DFT results

Crystal; Space group; System; Functional; Result
SrCoO6At; P312; -; DFT-r2SCAN; hole mass (harmonic mean over directions) 3.415 m_e
In3GaAl2P6; Cm, #8; -; DFT-PBEsol; hole mass (harmonic mean over directions) 0.234 m_e
Mg2CdHf3N6; P31m, #157; -; DFT-HSE06; "hole mass (harmonic mean over directions) 0.506 m_e; energy of mixing from MgHfN2 and CdHfN2 in the P3m1 structure -1.685 meV/atom"
K2Rh2SeS3; Cm, #8; -; DFT-r2SCAN; "hole mass (harmonic mean over directions) 1.354 m_e; shear modulus (Hill average) 37.32 GPa; Young's modulus (Hill average) 94.68 GPa; energy of mixing from KRhSe2 and KRhS2 in the P-3m1 structure 7.966 meV/atom; Poisson's ratio (Hill average) 0.269; longitudinal speed of sound in a polycrystal 5.089 km/s"
BiSbSeTe2; Cm, #8; atomically thin sheet, 1 layer; vdW-DF; hole mass (harmonic mean over directions) 0.479 m_e
Li3PTe2Se2; Pc; -; DFT-r2SCAN; "hole mass (harmonic mean over directions) 0.933 m_e; shear modulus (Hill average) 8.78 GPa; Young's modulus (Hill average) 23.44 GPa; highest zone-centre vibration of the computed cell 423.9 cm⁻¹; energy of mixing from Li3PSe4 and Li3PTe4 in the Pmn21 structure 5.401 meV/atom; Poisson's ratio (Hill average) 0.335"
SnTeS4; Pmn2_1, #31; atomically thin sheet, 4 layers; rVV10; hole mass (harmonic mean over directions) 0.656 m_e
Mg2VI6; C2/m, #12; atomically thin sheet, 2 layers; HSE06+D3(BJ); "hole mass (harmonic mean over directions) 3.039 m_e; largest spin moment on one atom 2.817 μB"